Simulation summary

[DFT-r2SCAN] Cu3Au-type ScIr3: mean on-site force constant Φii of Sc = 157 N/m, mean on-site force constant Φii of Ir = 179 N/m
[DFT-r2SCAN] LiSrAs in Pnma: mean on-site force constant Φii of Li = 40 N/m, mean on-site force constant Φii of Sr = 72 N/m, mean on-site force constant Φii of As = 76 N/m